DFT results

crystal & space group & case & theory & remark & density of states within about 0.4 eV of the Fermi level [states/eV per atom] \\
\hline
Yb2CdS4 (ytterbium cadmium sulfide) & I41/amd, #141 & - & r²SCAN+D4 & doubtful: the average over energy may be far from the value at the Fermi level itself, and can even change the other way & 3.005 \\
Pd4La2As3Te & P-4m2, #115 & Bi_As (4-fold site), x_Bi = 8.33% & rev-vdW-DF2 & - & 0.445 \\